First-principles data

pristine Ru(0001) compared to a-SiO2 with a surface OH density of 4.1 per nm², initial uptake of MoCl5 with no inhibitor, precursor at 10 Pa by transition-state theory on optB88-vdW//r2SCAN+rVV10 (no better than guessing on published processes) (remark: r2SCAN+rVV10 missed its lab check on sticking probabilities; first steps on ideal surfaces, not a film's selectivity; one patch of a glass that a learned potential made; the slab has a lower form; this approach missed its lab check on selectivity; uptake on Ru(0001) may be too high; uptake on SiO2 may be too low) → log10 of the uptake rate ratio of Ru(0001) to SiO2 at 250 °C 0.0, log10 of the uptake rate ratio of Ru(0001) to SiO2 at 400 °C 0.4, log10 of the uptake rate ratio of Ru(0001) to SiO2 at 550 °C 1.0